Simulation summary

bare W(110) vs. amorphous Si$_3$N$_4$, NH$_2$ and NH densities 4.3 and 4.3 nm⁻², initial uptake of Si2Cl6 after the inhibitor aniline (100 Pa; a full layer wherever it stays), precursor at 10 Pa
functional: transition-state theory on optB88-vdW//r2SCAN+rVV10 (no better than guessing on published processes)
remark: r2SCAN+rVV10 missed its lab check on sticking probabilities; first steps on ideal surfaces, not a film's selectivity; one patch of a glass that a learned potential made; the slab has a lower form; this approach missed its lab check on selectivity; uptake on W(110) is rough
log10 of the relative uptake rate on W(110) versus Si$_3$N$_4$ at 250 °C: 0.9